With r²SCAN, we obtain for the (311) surface plane of NbMo (Fd-3m, No. 227) (7.7 Å thin film) a mean distance to the nearest neighbour of 2.576 Å, a distance between the film's outermost nuclei of 6.835 Å and a shortest distance between two atoms of 2.430 Å.
With HSE06, we obtain for a neutral calcium antisite on the indium site (Ca_In) in CaNi2In2 (I4/mmm, No. 139) (25-atom supercell, elemental reference states) (remark: doubtful: it includes the strain energy of another functional's geometry) a formation energy of 0.6 eV.